## Mo$_3$B$_2$S$_9$ (space group P-62m, hexagonal)
r2SCAN+rVV10 results
formation energy: -0.8 eV atom⁻¹

## mercury tantalum selenide Hg$_2$Ta$_3$Se$_6$ (space group R3m, rhombohedral)
r2SCAN+rVV10 results
calculated electronic band gap: 0.0 eV

## Cd2Ge2AsP3 (space group Pc)
HSE06 hybrid DFT results
calculated smallest direct gap: 1.52 eV

## Li2Mg2S3 (space group R-3m)
r2SCAN+rVV10 results
formation energy: -1.6 eV atom⁻¹